Calculations on gaseous W(CH3)4(OH)2 with ωB97X-D3(BJ) yield a dipole moment μ of 0.84 D. With ωB97X-D3(BJ), we obtain for gaseous MoH(SiH3)2Cp(CO)2 a dipole moment μ of 4.49 D. With ωB97X-D3(BJ), we obtain for gaseous triplet CuHBrCl (remark: a species has a lower, rearranged form; a species is a high-lying triplet, not what would really form) a dipole moment μ of 1.53 D. Calculations on gaseous Co(SiHCl2)(tmeda)Cl (tmeda: tetramethylethylenediamine) with ωB97X-D3(BJ) yield a dipole moment μ of 8.92 D. With ωB97X-D3(BJ), we obtain for gaseous NiH(SiCl3)(CO)3 a dipole moment μ of 2.72 D. Calculations on gaseous Ru(NH2)Cl3 with ωB97X-D3(BJ) yield a dipole moment μ of 4.55 D. With ωB97X-D3(BJ), we obtain for gaseous Cu(SiCl2I) a dipole moment μ of 5.41 D. With ωB97X-D3(BJ), we obtain for gaseous Mo(NH2)2F4 a dipole moment μ of 5.94 D. Calculations on gaseous C10H20ClN2Sb (SMILES CC(C)(C)[N]1C=C[N](C(C)(C)C)[Sb]1[Cl]) (from the crystal with space group Pbca, 8 formula units per primitive cell) with rev-vdW-DF2 (remark: the crystal's bond lengths may be wrong, to judge by measurements) yield a dipole moment μ of 3.68 D, a lowest vibrational frequency in the harmonic approximation of 44 1/cm, an average Sb–Cl bond length of 2.559 Å and an average Sb–N bond length of 2.048 Å. With ωB97X-D3(BJ), we obtain for gaseous TaH2Br3 a dipole moment μ of 0.52 D. With ωB97X-D3(BJ), we obtain for gaseous PtH(CH2CHCH2)2Br a dipole moment μ of 5.04 D. With ωB97X-D3(BJ), we obtain for gaseous Pt(GeH2CH3)(MeCp)(CH3)2 a dipole moment μ of 2.08 D. Calculations on gaseous ZrBrCl3 with ωB97X-D3(BJ) yield a dipole moment μ of 0.12 D. With ωB97X-D3(BJ), we obtain for gaseous Hf(SiHClF)F3 a dipole moment μ of 1.69 D. With PBE0-D3(BJ), we obtain for gaseous Zn(C2H5)2 a dipole moment μ of 0.15 D, an energy of the highest occupied molecular orbital (HOMO) of -6.54 eV, a calculated energy gap between the HOMO and LUMO of 6.21 eV, a ZPVE of 337.9 kJ mol⁻¹ and a molar entropy in the standard state at 298 K of 376 J/(mol K). With ωB97X-D3(BJ), we obtain for gaseous Rh(Me-amd)(SiH3)2(CO)2 (Me-amd: N,N'-dimethylacetamidinate) a dipole moment μ of 4.46 D.